Calculated properties

When LiOsO3 [R-3c] (under biaxial strain of -1.5% in the (0001) plane) is calculated with PBEsol, the volume is 9.6 Å³/atom.
When a two-dimensional (2D) nanosheet of GeBi2Te4 is calculated with PBEsol, the ionization energy is 5.16 eV.
When InGaO3 [P6_3/mmc] ((0001) biaxial strain, ε_∥ = +1.6%, ε_⊥ = 0) is calculated with PBE, the hole mass (harmonic mean over directions) is 1.579 m_e, the energy relative to the unstrained cell is 6.653 meV/atom and the mean in-plane stress, positive in tension is 5.719 GPa.
When YReRu2Si2 [Cmmm] is calculated with SevenNet-0 (machine-learned potential), the volume is 16.4 Å³/atom.
When TiTaCo2 [P4/mmm] is calculated with PET-OMat-S (machine-learned potential), the energy of formation is -0.28 eV/atom.
When GaY2N3 [P3m1] is calculated with PBE, the bulk modulus is 115 GPa.
We ran PBEsol on ordered AlAs0.5Sb0.5 [R3m] (under biaxial strain of +2.4% in the (10-10) plane) and found that its lattice constant c is 21.07 Å, its density is 3.871 g/cm³, its mean distance to the nearest neighbour is 2.541 Å, its shortest distance from Sb to its first shell of neighbours is 2.626 Å, its longest distance from Sb to its first shell of neighbours is 2.710 Å and its strain normal to the (10-10) plane is -1.575 %.
When ordered Li3P0.5As0.5 [P-6m2] is calculated with optB86b-vdW, the mean electron mass is 0.29 m_e.
We ran PBEsol on In3Pb [Cmmm] (on the lattice of In3Ga) and found that its calculated band gap is 0.00 eV.
We ran PBE on ordered Si0.5Sn0.5 [P6_3mc] and found that its volume is 27.9 Å³/atom.
We ran LDA on ordered Ge0.25Si0.75 [Pmm2] (remark: doubtful) and found that its mean electron mass is 0.33 m_e.
We ran r²SCAN on L12 ScGa3 [Pm-3m] and found that its density of states within about 0.2 eV of the Fermi level is 0.417 states/eV per atom.